Calculated properties

- ruthenium aluminide (RuAl) (Pm$\bar{3}$m), S on Al's site near Al on Ru's site: RPBE + defect scattering theory (remark: not checked against measurements) Δρ$_0$/c in the dilute limit 11.0 μΩ cm per at.%
- additional Br atom in a-W$_2$N, avg. over cells, site of lowest energy: DFT-r2SCAN (remark: a most stable site has a host atom moved to another place, and a lower one may have been missed; a learned potential made the glass) d$_{min}$(Br–host) 2.54 angstrom, CN(Br) 6.3
- 3C-SiC:Mg (F-43m, [Mg] = 1.5×10²¹ cm⁻³, 3.12% of Si sites), periodic neutral impurities, r2SCAN lattice of the undoped host, spin-orbit coupling neglected: HSE06 on r²SCAN geometries (remark: not checked against measurements; the valence band edge is ill-defined) dopant-induced shift ΔE of the lowest-lying sublevel of the minority-spin valence-band edge -0.209 eV, spectral weight of the lowest minority-spin level formed by the splitting of the top of the valence band 70 %, ΔE on doping, 2nd-lowest split VBM level (minority spin) 0.976 eV, spectral weight of the next-to-lowest minority-spin level formed by the splitting of the top of the valence band 28 %
- amorphous phase of In-Ga-Zn-O with 2:1:3 cation stoichiometry, O atom (bonded to 1 In and 3 Zn; 2.64 Å from the defect) at interstitial H (charge -1; as H on metal; nearest metals Ga at 1.6 Å, Zn at 1.9 Å, Zn at 3.1 Å, In at 3.2 Å and In at 3.3 Å): DFT-r2SCAN (remark: such values missed their lab check; a learned potential made the glass; usually not the lowest form at this charge; includes a lasting rearrangement of the glass) ¹⁷O quadrupole coupling constant (C_Q) -1.79 MHz, asymmetry parameter of the nuclear quadrupole interaction 0.50
- carbon (C) (Fd$\bar{3}$m), Fe in an interstitial position, q = +2, defect density 1×10²⁰ cm⁻³, without phonon-carrier scattering: PBEsol (partly with r²SCAN force constants) + T-matrix and Boltzmann transport (remark: the same calculation in r2SCAN missed its lab check on dopants that give free carriers; from a small supercell, whose images affect the defect strongly) mean phonon-defect scattering rate τ⁻¹ at a frequency of 4 THz 12 ns⁻¹, mean phonon-defect scattering rate τ⁻¹ at a frequency of 6 THz 640 ns⁻¹, mean phonon-defect scattering rate τ⁻¹ at a frequency of 8 THz 220 ns⁻¹, mean phonon-defect scattering rate τ⁻¹ at a frequency of 12 THz 310 ns⁻¹, mean phonon-defect scattering rate τ⁻¹ at a frequency of 16 THz 220 ns⁻¹, mean phonon-defect scattering rate τ⁻¹ at a frequency of 24 THz 200 ns⁻¹
- interfacial N dangling bond backed by two Si and one Ga, with F added, in Si$_3$N$_4$ on the polar faces of Al$_{0.25}$Ga$_{0.75}$N, within amorphous Si$_3$N$_4$, 1.4 Å from interface 1 (Al$_{0.25}$Ga$_{0.75}$N (0001), metal face, against Si$_3$N$_4$): TASK (remark: one site in one model; one charge is only metastable; the glass itself may hold the carrier; a lower structure may be missing; the passivant doesn't stay bonded at the defect; the defect moves or rebonds away from this site; a nearby site is lower; a lower state of another sort isn't counted; the same calculation in HSE06 missed its lab check) 0/-1 trap level above the Al$_{0.25}$Ga$_{0.75}$N valence band edge 0.24 eV
- bilayer of BiTeI (Te-Bi-I from the bottom) on BiTeI (I-Bi-Te from the bottom) sliding from AcB CaB to AcB AbC stacking, anion positions in capital letters, lowest atomic plane first: DFT (LDA) (remark: not checked against measurements) lattice constant set equal to that of the freestanding monolayer 4.281 angstrom, change in the electrostatic potential rise from the vacuum below to the vacuum above 124.3 mV, switchable 2D polarization (half the absolute change in out-of-plane dipole moment per unit area) 0.550 pC/m, barrier to relative in-plane translation of the layers 36.59 meV per unit cell, interlayer sliding barrier per unit area 2.305 meV/Å^2, max. interlayer shear stress 486 MPa
- H_i in a-In-Ga-Zn-O (In:Ga:Zn = 10:1:1), sample #6, 177 atoms: HISS + transition-state theory with r²SCAN prefactors (remark: a learned potential made the glass; the activation energy is too high, to judge by measurements) activation energy of the defect's diffusivity at charge +1, 100 to 400 °C 1.35 eV, log10 of the frequency factor D$_0$ for diffusion in cm²/s, charge +1, 100–400 °C -0.4
- amorphous phase of In-Ga-Zn-O with 4:1:1 cation stoichiometry, O atom (bonded to 1 In and 2 Zn; 3.82 Å from the defect) at interstitial H (charge +1; as a hydroxyl; nearest metals In at 2.5 Å, In at 2.5 Å, In at 2.8 Å, In at 3.0 Å and In at 3.3 Å): LAK on r²SCAN geometries (remark: such values missed their lab check; a learned potential made the glass) ¹⁷O quadrupole coupling constant (C_Q) 5.10 MHz
- gaseous Mg(iPr)2, name: diisopropylmagnesium: G0W0@ωB97X-D3(BJ)//ωB97X-D3(BJ) BE of occupied level 1 (levels counted from the highest, degeneracies grouped) 7.8 eV
- subsurface H_i below the stepped Rh(211) surface, H coverage 9.9 atoms/nm² (7 per cell), most weakly bound atom at its most stable site 2.15–4.3 Å below the surface, the rest staying adsorbed: rev-vdW-DF2 (remark: this method missed its lab check on pure metals) ΔE relative to on-surface H 0.73 eV
- SiH$_2$Cl$_2$ on fluorinated α-Al$_2$O$_3$(0001) with 5.1 nm⁻² terminal F and 5.1 nm⁻² bridging F, coverage 0.73 per nm², reacted: split into SiH2Cl (on F) and Cl (on Al), 1 Si-Cl bond opened: RPBE-D3//r²SCAN+rVV10 (remark: not checked against measurements; other products may be lower) E$_{ads}$ for reactive adsorption from the gas phase (negative if exothermic) -0.69 eV
- amorphous ternary oxide containing gallium and zinc in a mole ratio of 5 to 1, Ga atom (bonded to 4 O; 3.90 Å from the defect) at interstitial H (charge -1; as H on metal; nearest metals Ga at 1.7 Å, Ga at 1.8 Å, Ga at 2.8 Å, Ga at 3.0 Å and Ga at 3.6 Å): DFT-r2SCAN (remark: such values missed their lab check; a learned potential made the glass; usually not the lowest form at this charge; includes a lasting rearrangement of the glass) ⁷¹Ga QCC (C_Q) 25.6 MHz, asymmetry parameter of the nuclear quadrupole interaction 0.14
- pristine TiN(100), N atom (in H3N2; bonded to 2 H and N, and to Ti of the surface) of the adsorbed product of the step N2H4 → NHNH2* + H* (N2H4 dissociates at a bond to H), coverage 0.86 × 10¹⁴ cm⁻²: r²SCAN ΔSCF on r²SCAN+rVV10 geometries (remark: its lab check passed, but had no case like this; the program warned about the relaxation's electronic state; the product may have lower forms) N 1s binding energy (referenced to the Fermi level, calibrated to one measured line) 400.81 eV, N 1s relative binding energy (substrate line set to zero) 3.59 eV, N 1s initial-state shift vs. the substrate line 1.76 eV, final-state contribution to the N 1s core-level shift relative to the substrate peak 1.83 eV
- α-bismuth telluride, Nb dopant on a Bi site: r²SCAN+rVV10 (remark: the spin is unsure) N$_{unpaired}$ (q = +2) 0.0, N$_{unpaired}$ (q = +1) 1, N$_{unpaired}$ (q = 0) 2, N$_{unpaired}$ (q = -1) 3, μ_Nb in the PAW sphere at defect charge state q = +1 0.85 μB, μ_Nb in the PAW sphere at defect charge state q = 0 1.40 μB
- silicon monovacancy near the interface of Si$_2$N$_2$O with the (001) face of silicon, 2.1 Å into Si from interface 2, 4-fold Si-coordinated site: HISS (remark: one site in one model; the same calculation in HSE06 missed its lab check) effective correlation energy U for defect charge q = +1 0.62 eV, effective correlation energy U for defect charge q = 0 0.86 eV
- gaseous CF3CF2CH3, name: 1,1,1,2,2-pentafluoropropane: binary-encounter-Bethe (BEB) theory on G0W0 levels//ωB97X-D3(BJ) (remark: not checked against measurements) total cross section for ionization by electron impact at 15 eV 0.0715 Å², total cross section for ionization by electron impact at 20 eV 1.39 Å², total cross section for ionization by electron impact at 30 eV 4.85 Å², total cross section for ionization by electron impact at 50 eV 8.85 Å², total cross section for ionization by electron impact at 70 eV 10.6 Å², total cross section for ionization by electron impact at 100 eV 11.3 Å²
- α-cristobalite SiO2(101) with 4.9 single silanols per nm², reaction O-AlMe2* + AcOH → O-AlMe(OAc)* + CH4 (co-reactant's ligand exchange; following O-H* + AlMe3 → O-AlMe2* + CH4; the grafted Al is bonded to one O and one OH of the surface), 1.63 nm² cell: r²SCAN+rVV10 (remark: not checked against measurements) reaction energy after byproduct desorption, relative to the separated reactants -2.05 eV, final-state energy with the by-product desorbed, referenced to the isolated reactants (best site found) -2.11 eV, net energy change for adsorption plus surface reaction, starting from separated reactants and excluding product desorption -2.22 eV, volatile by-product desorption energy 0.16 eV
- Sr-doped polar orthorhombic Hf$_{0.5}$Zr$_{0.5}$O$_2$ (Pca2₁) with Sr on 3.12% of cation sites and charge-compensating vacancies on 1.56% of O sites, (111) film, biaxial strain ε = +1%, one quasi-random cation arrangement in a Zr$_{16}$Hf$_{15}$SrO$_{63}$ cell: r²SCAN+rVV10 d$_{mean}$(Sr), bond length 2.448 angstrom
- N_O near the Al$_2$O$_3$/Al$_{0.25}$Ga$_{0.75}$N(0001) interface, Al$_{0.25}$Ga$_{0.75}$N(000$\bar{1}$)/a-Al$_2$O$_3$, N face, interface 2, 2.9 Å into a-Al$_2$O$_3$, site coordinated by 3 Al: TASK (remark: one site in one model; its depth differs with its charge; the same calculation in HSE06 missed its lab check) effective correlation energy U for defect charge q = 0 1.80 eV
- reaction SiH3Cl* → SiH2Cl* + H* on Si-terminated PtSi(011) (axes b < a < c) precovered with 3.8 CH3 per nm², in-plane cell area 1.58 nm²: r²SCAN+rVV10//rev-vdW-DF2 (remark: the same calculation in rev-vdW-DF2 missed its lab check on clean surfaces' barriers; any barrier to entering the layer is left out) TS energy vs. gas-phase reactant -0.20 eV
- bilayer of GaSe-type GaInSe2 (Se-In-Ga-Se from the bottom) on GaSe-type GaInSe2 (Se-Ga-In-Se from the bottom) sliding from AbbA BccB to AbbA CaaC stacking, anion positions in capital letters, lowest atomic plane first: rev-vdW-DF2 (remark: not checked against measurements; sensitive to the choice of valence shells) formation energy of a shear domain wall within the FK model 0.617 eV/nm, tensile domain wall energy (Frenkel-Kontorova model) 1.006 eV/nm, tensile domain wall width (Frenkel-Kontorova model) 6.29 nm
- amorphous ternary oxide containing indium and gallium in a mole ratio of 1 to 5, O atom (bonded to 1 In and 2 Ga; 3.31 Å from the defect) at interstitial H (charge -1; as a hydroxyl; nearest metals Ga at 2.5 Å, Ga at 2.5 Å, Ga at 2.6 Å, Ga at 2.6 Å and Ga at 2.9 Å): HSE06 on r²SCAN geometries (remark: such values missed their lab check; a learned potential made the glass; metals trap two of the electrons, and in HSE06 such forms are almost never as stable as charge +1; includes a lasting rearrangement of the glass) ¹⁷O quadrupole coupling constant (C_Q) 5.35 MHz
- amorphous phase of In-Ga-Zn-O with 3:2:1 cation stoichiometry, O atom (bonded to 2 In and 1 Ga; to 3 In without the defect; 2.74 Å from the defect) at an O vacancy holding two H (charge 0; as two H on metals; the missing O was bonded to 2 In, 1 Ga and 1 Zn; nearest metals Zn at 1.7 Å, Ga at 2.0 Å, In at 2.8 Å, In at 2.8 Å and In at 3.2 Å): HSE06 on r²SCAN geometries (remark: such values missed their lab check; a learned potential made the glass; includes a lasting rearrangement of the glass) ¹⁷O quadrupole coupling constant (C_Q) 5.81 MHz
- gaseous Ni(PF3)2, name: bis(trifluorophosphine)nickel: binary-encounter-Bethe (BEB) theory on G0W0 levels//ωB97X-D3(BJ) (remark: not checked against measurements) total cross section for ionization by electron impact at 70 eV 15.6 Å², total cross section for ionization by electron impact at 100 eV 16.7 Å², total cross section for ionization by electron impact at 200 eV 15.5 Å², total cross section for ionization by electron impact at 500 eV 10.5 Å², total cross section for ionization by electron impact at 1000 eV 6.77 Å²
- Si(111):H (1 H per top Si), etch step (*Si)3Si(OCH3) + HCl(g) → (*Si)2SiCl(OCH3) + *SiH (HCl breaking the Si-Si back bond), simulation cell of 1.15 nm²: HSE06-D3(BJ)//r²SCAN+rVV10 (remark: r2SCAN+rVV10 missed its lab check on barriers) reaction barrier measured from the adsorbed initial state 1.94 eV, E$_{TS}$ (relative to separated reactants) 1.57 eV, reverse activation energy 1.65 eV
- bare θ-TaN(0001), ending in Ta, surface Ta atom (bonded to 3 N, and to N of the adsorbate; 0.1 Å above the adsorbate-free surface's top heavy atom) beside reacted SiMe2(NMe2)2 (split into C4H12NSi (on Ta) and C2H6N (on Ta)), coverage 1.12 per nm²: PBEsol ΔSCF on r²SCAN+rVV10 geometries (remark: its lab check passed, but had no case like this; the surface is metastable, as it has a lower form; other products may be lower) Ta 4f7/2 relative binding energy (substrate line set to zero) -0.63 eV
- oxygen interstitial (O_i) in amorphous In-Ga oxide with In:Ga = 3:1, site hosting a peroxo group at defect charge 0, one O having Ga and In neighbors at 2.04 and 2.14 Å respectively, its partner three In at 2.16, 2.32 and 2.40 Å: HISS (remark: a learned potential made the glass; not checked against measurements, and a related check on crystals missed; a single hole may be bound too weakly; one site in one model; includes a lasting rearrangement of the glass) (0/-1) charge transition level below the CBM 0.24 eV
- clean NiAl(110), ordered monolayer of the alkyne C20H38 (R-C≡CH → RCC* + ½ H2, R = octadecyl), surface density 3.46 molecules per nm², 2 in each cell: optB88-vdW on rev-vdW-DF2 geometries (remark: not checked against measurements; noisy by about 0.05 eV) work function Φ of the uncoated substrate 4.90 eV
- pristine tungsten (110) substrate, C atom (bonded to 3 H and C) of intact adsorbed BuSH, coverage 0.88 × 10¹⁴ cm⁻²: r²SCAN ΔSCF on r²SCAN+rVV10 geometries (remark: not checked against measurements; at best metastable, as a reacted form is lower) initial-state part of the C 1s shift (relative to C bonded to 3 H and C in gaseous BuSH, after adding the adsorbate-free surface's work function) 0.77 eV
- the reaction Ir(MeCp)(cod)* → Ir(cod)* + (MeCp)* on Ir(211) precovered with 7.7 O per nm², 1.82 nm² cell, cod: 1,5-cyclooctadiene: rev-vdW-DF2 Ir-C bond length in the transition state (breaking bond) 2.38 angstrom, abs(ν$_{imag}$) at the TS, rigid slab 62 cm⁻¹, transition-state net Bader charge of the adsorbate 0.51 e, zero-point energy correction to the forward activation energy 0.00 eV
- short-circuited SrRuO$_3$/PbTiO$_3$/SrRuO$_3$ (001) capacitor with a tetragonal P4mm film and RuO$_2$-terminated electrodes, 17-cation-plane film, PbO termination, cubic perovskite SrRuO$_3$ electrodes coherently strained to the film, sharp single-domain model, top terminal cation plane fully Ca-substituted: RPBE on r²SCAN+rVV10 geometries (remark: not checked against measurements) energy difference between the two polarisation directions (upward minus downward) -0.06 J m⁻²